strained cells' levels (r2SCAN, without spin-orbit coupling) gives defect chalcopyrite zinc thiogallate (I$\bar{4}$) (temperature: 300, bands: hse06, carriers: holes, doping: 19) a deformation potential constant for holes of 1.2 eV.
strained cells' levels (r2SCAN, without spin-orbit coupling) gives CuAlI4 (I-4) (temperature: 300, bands: hse06, carriers: holes, doping: 19) a deformation potential constant for holes of 0.6 eV.
strained cells' levels (r2SCAN, without spin-orbit coupling) gives LiIrS$_{2}$ (P$\bar{3}$m1) (temperature: 300, bands: hse06, carriers: holes, doping: 19) a deformation potential constant for holes of 1.2 eV.
DFT (r2SCAN) predicts that thulium oxyselenide (P$\bar{3}$m1) (temperature: 300, carriers: holes, doping: 19) has a deformation potential constant for holes of 4.9 eV.